Calculated properties

## wurtzite AlN [No. 186], (Ca(Al) + Ca(Al)) complex, energetically preferred configuration in each charge state
DFT-HSE06 results
remark: the spin is unsure; not checked against measurements
lowest of the three principal elastic dipole components, charge +1, Fermi level pinned to the VBM (positive = lattice dilation): 29.5 eV
intermediate principal value of the elastic dipole tensor (positive = expansive) for charge state +1, Fermi level at the VBM: 32.6 eV
maximum eigenvalue of the elastic dipole tensor Pij for q = +1 and EF = E_VBM (positive = expansive): 34.1 eV

## initially bare Ag(100), after adsorbing 6.0 O per nm², 1.33 nm² cell
r²SCAN+rVV10 results
number of broken back bonds per cell: 0

## amorphous In-Ga mixed oxide with a molar In-to-Ga ratio of 2:1, O atom (neighbours Ga at 1.93 Å (which has 5 O), In at 2.16 Å (5 O), In at 2.20 Å (6 O), In at 2.25 Å (5 O); 2.39 Å from the defect) at an O vacancy holding one H (charge +1; as H on metal; the missing O was bonded to 2 In and 2 Ga; nearest metals Ga at 2.0 Å, In at 2.0 Å, In at 2.2 Å, Ga at 2.5 Å and Ga at 3.7 Å)
DFT-r2SCAN results
remark: not checked against measurements; a learned potential made the glass; without the cell's charged background, about 0.2 eV higher per unit of positive charge; with the core hole its sign may differ
initial-state oxygen 1s core-electron binding energy minus its mean value in the film without defects: 0.47 eV
initial-state ΔBE(O 1s) vs. the same atom without the defect: 0.30 eV

## initially bare monoclinic WO3(001), after replacing 0.9 O per nm² by 2 Br each, 1.08 nm² cell
HSE06//r²SCAN+rVV10 results
ΔE_vac vs. the unmodified surface (referenced to the potential deep in the slab): 0.23 eV

## AlF3, Al PKA, α-AlF3 structure, struck atom bonded to 6 F, 176-atom cell, T = 0 K, recoil along [-0.28 1 -0.72 -0.28] (four-index hexagonal axes), 24° off the nearest bond vector, passing 0.8 Å from the F atom 1.6 Å ahead, one 74 eV recoil run
r²SCAN molecular dynamics results
potential energy increase ΔU with respect to the ideal lattice after 3.43 fs: 12.50 eV
potential energy increase ΔU with respect to the ideal lattice after 4.96 fs: 20.89 eV
potential energy increase ΔU with respect to the ideal lattice after 7.29 fs: 13.14 eV
potential energy increase ΔU with respect to the ideal lattice after 10.62 fs: 24.17 eV
potential energy increase ΔU with respect to the ideal lattice after 16.15 fs: 23.46 eV
potential energy increase ΔU with respect to the ideal lattice after 24.46 fs: 31.35 eV

## gas-phase dissociative ionization e⁻ + ZrPh(OMe)3 → ZrPh(OMe)2⁺ (rearranged) + OCH3 + 2 e⁻
r²SCAN-D4//ωB97X-D3(BJ) results
remark: not checked against measurements
minimum energy thermochemically required for the reaction at 0 K: 10.38 eV

## Al at the Mo/TaN coincidence phase boundary, (110) plane of Mo against the N-terminated (0001) plane of WC-type TaN, 1.05 nm² of interface per solute atom, surface cell ratio 15:14, relative rotation 0.4°, residual TaN strain 1.4% / -0.7%
RPBE results
remark: not checked against measurements; an idealized interface, with no sites tried inside the TaN
energy change on moving the solute from a substitutional site in bulk Mo to the most stable segregation site: -0.10 eV

## amorphous In-Zn oxide (In:Zn = 1:2), O atom (neighbours Zn at 2.04 Å (which has 4 O), Zn at 2.08 Å (4 O), In at 2.19 Å (4 O), In at 2.20 Å (6 O); 2.49 Å from the defect) at an O vacancy (charge +2; the missing O was bonded to 4 In; nearest metals In at 2.4 Å, In at 2.4 Å, In at 2.5 Å, In at 2.7 Å and Zn at 3.0 Å), 1 eV broadening, energy scale calibrated to ZnO's measured peak
r²SCAN with half a core hole results
remark: such values missed their lab check; a learned potential made the glass; the structure isn't a minimum in HSE06
O K-edge absorption threshold (taken at a cross-section of 0.25 Mb): 531.28 eV
centre of gravity of the oxygen K-edge X-ray absorption spectrum over 528–548 eV: 538.16 eV
O K-edge NEXAFS peak position (1st of 2): 533.9 eV
photon energy of O K-edge absorption peak 2 of 2: 538.5 eV

## alpha-quartz SiO2, (Na(i) + Mg(Si)) complex, charge 0, spin 1/2, about C1 symmetry, nucleus: Si with 4 O at 1.60 to 1.64 Å, 1.64 Å from the atom with the most spin
r²SCAN on HSE06 geometries results
remark: the isotropic part lacks core polarization
isotropic ²⁹Si hyperfine parameter A_iso: 20.4 MHz
²⁹Si anisotropic HFCC A_aniso (A∥ = A_iso + 2A_aniso): -1.26 MHz

## monoclinic ZrO2 [No. 14], (Si(Zr) + Ge(Zr)) complex, q = -1, S = 1/2, approximately C1 symmetry
PBEsol on HSE06 geometries results
remark: this charge is never the stable one
total net spin on germanium atoms: 0.42 electrons
total net spin on oxygen atoms: 0.51 electrons
total net spin on silicon atoms: 0.00 electrons
total net spin on zirconium atoms: 0.06 electrons

## AlAs [F-43m], under a constant hydrostatic tension of 2 GPa, in tension along [111], other stresses relaxed, stress and strain counted from the hydrostatic state
HSE06 on r²SCAN geometries results
remark: not checked against measurements
ideal strength in tension, estimated at the strain where the r2SCAN stress peaks: 12.7 GPa

## reaction Al(CH3)3* → Al(CH3)2* + CH3* on Al-terminated RuAl(100) precovered with 1.9 tmm per nm², 1.07 nm² cell, tmm: trimethylenemethane
harmonic transition-state theory on RPBE//rev-vdW-DF2 results
log10 kb (s⁻¹ per site, unit coverages) at 300 °C: 4.1

## gaseous GeHFCl, name: chlorofluorogermyl radical
binary-encounter-Bethe (BEB) theory on G0W0 levels//ωB97X-D3(BJ) results
remark: not checked against measurements
Maxwellian-averaged ionization rate coefficient at an electron temperature of 2 eV: 1.5e-16 m³/s
Maxwellian-averaged ionization rate coefficient at an electron temperature of 3 eV: 1.3e-15 m³/s
Maxwellian-averaged ionization rate coefficient at an electron temperature of 5 eV: 9.6e-15 m³/s
Maxwellian-averaged ionization rate coefficient at an electron temperature of 10 eV: 5.3e-14 m³/s

## V2AlC [No. 194], diffusion of interstitial O, along the fastest axis, parallel to the (001) plane, H2O and H2 partial pressures of 1 bar each, dilute-solution approximation, compound formation neglected
RPBE + harmonic transition-state theory on rescaled r²SCAN geometries and vibrations results
remark: not checked against measurements; one saddle of the network is mostly a move of host atoms, with an assumed prefactor; beyond the dilute limit, so only a formal value
log10 P (permeability in atoms/m/s, T = 100 °C): 1.1
log10 P (permeability in atoms/m/s, T = 400 °C): 9.6
log10 P (permeability in atoms/m/s, T = 800 °C): 13.7

## bare wurtzite ZnO(10-10), O atom (in CH3O; bonded to C, and to 2 Zn of the surface) of the adsorbed product of the step MeOH → OMe* + H* (MeOH dissociates at a bond to H), coverage 0.75 per nm²
HSE06 ΔSCF on r²SCAN+rVV10 geometries results
remark: the product may have lower forms
O 1s binding energy (referenced to the vacuum level of the adsorbate-free surface, calibrated to one measured line): 535.97 eV
O 1s core-level shift with respect to the substrate line: 0.60 eV

## amorphous Al2O3 on amorphous SiO2, Al atom (bonded to 4 O at 1.75 to 1.84 Å; 3.0 Å from the defect's centre; 5.4 Å into the amorphous Al2O3 from the interface) at an O vacancy (charge +2; 5.2 Å into the amorphous Al2O3 from the interface) in a stack
HSE06 ΔSCF results
remark: atoms' shifts narrowly missed their lab check; one small model of the interface; includes a wider rearrangement of the stack; the frozen core made Al's shifts 12% off in test molecules
EB(Al 2p, with defect) − EB(Al 2p, same atom without defect): 0.35 eV

## pristine hexagonal La2O3(0001), band of the symmetric C-H stretch of CH3 bonded to N (one mode per cell) at the reacting site after the step SiMe3(NMe2) → SiMe3* + NMe2*, 1.2 nm² per periodic cell
DFT-PBEsol results
remark: such values missed their lab check in r2SCAN+rVV10; the product may have lower forms
ω_harm: 2839 cm⁻¹

## Ru [No. 194], Ca impurity
PBEsol on r²SCAN geometries results
remark: the same calculation in r2SCAN missed its lab check on differences between solutes
equilibrium activation enthalpy of vacancy-assisted diffusion, with its most stable site as the zero of energy: 4.56 eV

## the reaction MoO2I2* → MoO2I* + I* on Mo(321) precovered with 5.4 Al per nm², 1.11 nm² cell
rev-vdW-DF2 results
remark: this method missed its lab check on clean surfaces' barriers
Ea,app (from the gas-phase reactant): -5.61 eV
difference in gas-referenced transition-state energy between the covered and clean surfaces (covered − clean): 1.27 eV

## the aqueous conversion of [VO(C6H6O7)(OH)(H2O)] (distorted octahedral, singlet, ligand bound by 1 alcohol O and 2 carboxyl O, protonated at carboxyl O ×2) to [VO(C6H6O7)(OH)(H2O)] (octahedral, singlet, ligand bound by 1 alcohol O and 2 carboxyl O, protonated at carboxyl O ×2), ligand, in any protonation state: citrate
PBE0-D3(BJ)/SMD//B3LYP-D4 with no outer waters results
remark: not checked against measurements
ΔG⦵ at 25 °C: 11.3 kJ mol⁻¹

## ZrS2(1L)/Ga2Se3(1L) stack (polar Ga2Se3, α-In2Se3 prototype), (1×1) on (1×1), polar sheet strained to be commensurate, its out-of-plane polarisation away from the ZrS2 stacked on its six-fold coordinated side
r²SCAN+rVV10 results
remark: not checked against measurements
voltage of the top-side vacuum with respect to the bottom-side vacuum: -1.380 V

## aqueous Si(GeH3)(OH)2-GeH3 + HF2⁻ reaction (Si–Ge cleavage, SiGe cluster model), 1 M etchant, 2 more waters treated explicitly, associative channel
r²SCAN-D4/SMD//B3LYP-D4 results
remark: this method missed its lab check
G(reactant complex) − G(separated reactants) at 25 °C: 7.8 kJ mol⁻¹
Gibbs free energy of the first transition state (Si-F bond formation) relative to the separated reactants at 25 °C: 45.0 kJ mol⁻¹
G(first intermediate, adduct) − G(separated reactants) at 25 °C: 27.2 kJ mol⁻¹
ΔG_TS2 relative to the free reactants (Si-Ge breaking, T = 25 °C): 35.0 kJ mol⁻¹
ΔG of the second intermediate vs. separated reactants (bond broken, new group bound to the center, 25 °C): 3.9 kJ mol⁻¹
ΔG(separated reactants → TS3) at 25 °C with 3 H transfers in TS3: 5.0 kJ mol⁻¹

## bare InP(110), reaction H2S → SH* + H* (dissociative adsorption), 1.47 nm² cell
transition-state theory on RPBE//r²SCAN+rVV10 results
remark: r2SCAN+rVV10 missed its lab check on barriers
common logarithm of the barrier-crossing frequency per free site, in s⁻¹, from the gas at 1 Torr and 100 °C: -3.7
common logarithm of the barrier-crossing frequency per free site, in s⁻¹, from the gas at 1 Torr and 200 °C: -2.4
common logarithm of the barrier-crossing frequency per free site, in s⁻¹, from the gas at 1 Torr and 300 °C: -1.6
common logarithm of the barrier-crossing frequency per free site, in s⁻¹, from the gas at 1 Torr and 400 °C: -1.0
log10 k (s⁻¹) for barrier crossing from the adsorbed state, 100 °C: 3.3
log10 k (s⁻¹) for barrier crossing from the adsorbed state, 200 °C: 5.3

## gas-phase ligand exchange Ta((CH3)3CN)(N(CH3)2)3 + SiH(CH3)3 → TaH((CH3)3CN)(N(CH3)2)2 + Si(CH3)3(N(CH3)2)
ωB97X-D3(BJ) results
ΔSr(T = 298 K, P = 1 bar): 31.9 J/(mol K)
ZPE contribution to the enthalpy of reaction: -2.3 kJ mol⁻¹

## one Hf atom on suspended single-layer 1T-HfSe2 with a closest-spaced pair of V_Se, one per face, adatom at its adsorption site, supercell with 46 sheet atoms
r²SCAN+rVV10 results
remark: the spin state depends on the k-mesh
HOMO energy relative to the vacuum level on the atom's side: -4.63 eV
E_LUMO vs. vacuum level on the side with the atom: -4.48 eV

## reaction of [NbO(C3H2O4)(OH)(H2O)2] with C3H4O4 in water to give [NbO(C3H2O4)(C3H3O4)(H2O)2] and H2O, ligand, in any protonation state: malonate
ωB97M-V/SMD//B3LYP-D4 with no outer waters results
remark: not checked against measurements, and ωB97M-V/SMD's mean absolute error on binding constants is 9.3 log units
logarithmic equilibrium constant log K at 25 °C: 1.0
ΔG°_rxn(25 °C): -5.8 kJ mol⁻¹

## ordered AlSb0.5As0.5 [No. 115], Gd(Al) defect, atomically ordered alloy
r²SCAN+rVV10 results
Bader charge of the Gd atom in charge state 0: 1.62 e

## amorphous mixed oxide of indium, gallium and zinc in the atomic proportions 1:4:1, O atom (neighbours Ga at 1.86 Å (which has 5 O), Ga at 1.87 Å (5 O), Ga at 1.94 Å (5 O); 2.64 Å from the defect) at an O vacancy (charge 0; the missing O was bonded to 1 In, 1 Ga and 1 Zn; nearest metals In at 2.3 Å, Zn at 2.3 Å, Ga at 2.6 Å, Ga at 2.6 Å and Zn at 3.2 Å), 1 eV broadening applied, energy calibrant: measured ZnO peak
LAK with a full core hole on r²SCAN geometries results
remark: not checked against measurements; a learned potential made the glass; it may ionize in a larger cell; includes a lasting rearrangement of the glass
maximum cross-section σ_max of the 1st of 3 O K-edge absorption peaks: 1.18 Mb
σ_abs at O K-edge peak 2 of 3: 0.51 Mb
photoabsorption cross-section σ at the 3rd of 3 O K-edge peaks: 1.10 Mb

## vacuum-separated Hf0.5Zr0.5O2 (001) slab containing 6 cation planes and constructed from the non-centrosymmetric orthorhombic structure (space group Pca2_1), polar c axis, alternate Hf and Zr layers, 1 × 2 in-plane cell, OH⁻/H⁺ passivation (2 of each, OH⁻ on the positive face, H⁺ on the negative face), 1 Mg-for-Hf substitution and 1 O vacancy per 53 Å² cell, dopants in the outermost cation plane at the positive face
LDA on r²SCAN+rVV10 geometries results
remark: not checked against measurements
Mg doping energy relative to NaCl-structure MgO as reactant and monoclinic HfO2 as product: 0.461 eV per Mg

## Cl on O's site in amorphous InGaZnO4 (cooled at 3 K/ps), at an O site originally bonded to Ga at 1.84 Å, In at 2.06 Å, In at 2.12 Å
HSE06 (relaxed in HSE06) results
remark: a learned potential made the glass; not checked against measurements; one site in one model
Fermi level, counted upwards from the conduction band minimum, at which the ion takes two electrons and parts into a neutral O vacancy and a distant ion (charge +1): 0.24 eV

## amorphous In-Ga mixed oxide with a molar In-to-Ga ratio of 1:5, O atom (bonded to 3 Ga; 3.73 Å from the defect) at an O vacancy with one H 2.2 Å away (charge -1; as H on metal; the missing O was bonded to 3 Ga; the metals nearest to the vacant site are Ga at 1.5 Å, Ga at 1.6 Å, Ga at 2.2 Å, In at 3.2 Å and Ga at 3.4 Å)
HSE06 on r²SCAN geometries results
remark: such values missed their lab check; a learned potential made the glass; metals trap two of the electrons, and in HSE06 such forms are almost never as stable as charge +1
C_Q(¹⁷O): -4.16 MHz

## thermal-mode ALD of Ti5Si3, step 1 TiI4, step 2 SiCl4, step 3 H2, on the Ti5Si3(0001) growth surface with both Si and Ti in the terminating layer, doses: 10 Pa for 2 s then 100 Pa for 10 s then 100 Pa for 10 s, with 5 s purges
a mean-field microkinetic model on RPBE//rev-vdW-DF2 (worse than guessing on published processes) results
remark: this model missed its lab check; some by-products' volatility is assumed; etching; that may be false, as this functional puts deposition too far uphill; the amount may depend on the film's assumed reach
net number of Si atoms deposited per unit area per cycle at 400 °C: -5.6 atoms/nm²
net number of Ti atoms deposited per unit area per cycle at 400 °C: -9.4 atoms/nm²